Formula, Case, Method, Remark, Result
isolated neutral P–Sc diatomic system, "ΔE = E_pair − ΣE_atom, lowest electronic state identified", scalar-relativistic r2SCAN, not checked against measurements, interaction potential at an internuclear distance of 1 Å 74.49 eV; interaction potential at an internuclear distance of 1.1 Å 46.44 eV; interaction potential at an internuclear distance of 1.2 Å 29.42 eV; interaction potential at an internuclear distance of 1.3 Å 18.87 eV; interaction potential at an internuclear distance of 1.4 Å 11.56 eV; interaction potential at an internuclear distance of 1.5 Å 6.661 eV
amorphous InGaZnO4 quenched at 3 K/ps, "Ga atom (bonded to 4 O at 1.82 to 1.88 Å) (the higher in coupling of 2 such), undefected host, quenched structure no. 8", LAK on r2SCAN geometries, such values missed their lab check; a learned potential made the glass, ⁷¹Ga QCC (C_Q) 17.1 MHz
gas-phase dissociative ionization e⁻ + GaCl3(OMe2) → GaCl2(OMe2) + Cl⁺ + 2 e⁻, -, PBE0-D3(BJ)//ωB97X-D3(BJ), not checked against measurements, reaction threshold energy from thermochemistry at 0 K 17.33 eV
reaction Ir(hfac)(CO)2* → Ir(CF3C(O)CC(CF3)O)(CO)2* + H* on Ir(111), hfac: hexafluoroacetylacetonate, rev-vdW-DF2, this method missed its lab check, activation barrier relative to the adsorbed reactant 1.06 eV; transition-state energy referenced to the vapor-phase reactant -1.79 eV
the reaction COOH* → CO2* + H* on Sc/Si-terminated ScSi(010) (axes c < a < b), -, optB88-vdW//rev-vdW-DF2, the same calculation in rev-vdW-DF2 missed its lab check; the program warned about an electronic state, activation barrier relative to the adsorbed reactant 0.94 eV
gaseous RhOF2, name: difluorooxorhodium, binary-encounter-Bethe (BEB) theory on Hartree-Fock orbitals with an ωB97M-V threshold, not checked against measurements; Hartree-Fock's electronic state may differ from DFT's, total EI cross section (100 eV) 7.05 Å²; total EI cross section (200 eV) 6.51 Å²; total EI cross section (500 eV) 4.33 Å²; total EI cross section (1000 eV) 2.76 Å²
non-crystalline CaMgSi2O6, "reaction Si-O + H2O → Si-OH + H-O of one molecule with one Si-O bond, reaction at Si in 4-fold O coordination, cleaving a representative 1.68 Å bond to O that is linked to 2 Si and 1 Ca at 89° and 124° to the cleaved bond", r2SCAN+rVV10, a learned potential made the glass; other bonds change too; includes a lasting rearrangement of the glass, ZPE(pre-reaction complex) − ZPE(free molecule) − ZPE(empty glass) 0.15 eV; transition-state ΔZPE with respect to the free molecule and the bare glass 0.02 eV; zero-point energy correction to the reaction energy (relative to the free gas and the empty glass) 0.13 eV
Cl substituting for Co at the coincidence interface of Si-terminated CoSi2(111) with β-Si3N4(0001), "substituting on the most compressed Co site, one solute atom per 0.49 nm², matched at 4:1 surface cells, rotated by 0°, Si3N4 strained by -1.2% and -1.2%", DFT-r2SCAN, "not checked against measurements; an idealized interface, with no sites tried inside the Si3N4", impurity segregation energy with respect to a substitutional lattice site in bulk CoSi2 (negative if bound) -0.06 eV
bare W(110), "reaction AlCl3 → AlCl2* + Cl* at a full inhibitor layer of butanethiol (bound by BuSH → C4H9* + S* + ½ H2; 2.7 per nm²), 1.48 nm² cell", r2SCAN+rVV10, "not checked against measurements; the inhibitors move aside, over an unknown barrier", reaction energy from the separated reactants to the adsorbed products -1.81 eV
β′-AgCd, r2SCAN-optimized geometry, r2SCAN with spin–orbit coupling + Boltzmann transport with a constant mean free path, the same calculation in r2SCAN missed its lab check; the lattice has imaginary phonons at 295 K in one or more functionals; the mean Hall coefficient's sign depends on the scattering that is assumed, "normal Hall coefficient at 295 K (low field, negative for n-type conduction) 0.525 ×10⁻¹⁰ m³/C"
"Ru(0001), with a quarter layer of O in hcp hollows (2×2)", "N atom (in C6H18N3Ti; bonded to 2 C and Ti; one of 2 alike) of the adsorbed product of the step Ti(NMe2)4 → Ti(NMe2)3* + NMe2*, coverage 0.99 per nm²", r2SCAN ΔSCF on r2SCAN+rVV10 geometries, not checked against measurements; the product may have lower forms, "initial-state part of the N 1s shift (relative to N bonded to 2 C and Ti in gaseous Ti(NMe2)4, after adding the adsorbate-free surface's work function) 1.76 eV"
organosilicate glass (SiCOH) with CH3/Si = 2/3 (Si27C18O45H54 model), "reaction Si-O + HBr → Si-Br + H-O of one molecule with one Si-O bond, at one 1.64 Å bond selected for a low product energy, attacked Si coordinated by 3 O and 1 C, leaving O by 2 Si, Si–O–Si angle 134°", r2SCAN on r2SCAN+rVV10 geometries, "barely checked against measurements; the glass is a bond-switching model; probably about 0.2 eV too low, to judge by coupled cluster on molecules", TS energy (relative to the isolated molecule and bare glass) 1.43 eV; transition-state energy above the molecule's lowest state beside the bond 1.35 eV